DFT results

r²SCAN predicts that Mg3 N4 Np1 [#139] has an average Bader charge of Mg of 1.71 e, an average Bader charge of Np of 2.27 e and an average Bader charge of N of -1.85 e.

r²SCAN gives Rh1 V2 Zr2 [#139] an average Bader charge of Zr of 1.13 e, an average Bader charge of V of -0.27 e and an average Bader charge of Rh of -1.72 e.

r2SCAN+rVV10 predicts that Cr1 Sc2 Se6 Tl3 [#12] has an average Bader charge of Tl of 0.57 e, an average Bader charge of Sc of 1.80 e, an average Bader charge of Cr of 1.29 e and an average Bader charge of Se of -1.10 e.

r²SCAN predicts that Mo4 Y1 Zr1 [#216] has an average Bader charge of Y of 1.51 e, an average Bader charge of Zr of 1.33 e and an average Bader charge of Mo of -0.71 e.

r2SCAN+rVV10 predicts that C4H21NO6 [#11] has an average Bader charge of C of 0.17 e, an average Bader charge of H of 0.39 e, an average Bader charge of O of -1.29 e and an average Bader charge of N of -1.12 e.

r²SCAN predicts that Ag1 Pd1 Sr6 [#163] has an average Bader charge of Sr of 0.87 e, an average Bader charge of Pd of -2.76 e and an average Bader charge of Ag of -2.44 e.

r²SCAN gives As3 Sn1 [#25] an average Bader charge of Sn of 0.71 e and an average Bader charge of As of -0.24 e.

r2SCAN+rVV10 predicts that Ca1 Cl4 Ra1 [#13] has an average Bader charge of Ra of 1.66 e, an average Bader charge of Ca of 1.61 e and an average Bader charge of Cl of -0.82 e.